RbSbO2 in C2/c, #15, at 300 K / DFT (r2SCAN) / frequency below which phonons contribute 50% of κL in 100 nm grains 51 cm⁻¹ / frequency below which phonons contribute 90% of κL in 100 nm grains 349 cm⁻¹
Ba5Bi2O10 in Cc, #9 / DFT (r2SCAN) / mean Ba on-site force constant 93 N/m / mean Bi on-site force constant 480 N/m / mean O on-site force constant 129 N/m
MgB2C2 in Pnnm, #58, holes / r2SCAN + spin-orbit coupling / thermopower at 600 K for a doping level of 1e+18 cm⁻³ 601 μV K⁻¹ / thermopower at 600 K for a doping level of 1e+19 cm⁻³ 404 μV K⁻¹ / thermopower at 600 K for a doping level of 1e+20 cm⁻³ 222 μV K⁻¹ / thermopower at 600 K for a doping level of 1e+21 cm⁻³ 111 μV K⁻¹
nickel tetrachloroaluminate (NiAl2Cl8) in C2/c, #15 / r2SCAN+U+rVV10 / cv at 298 K 0.616 J/g·K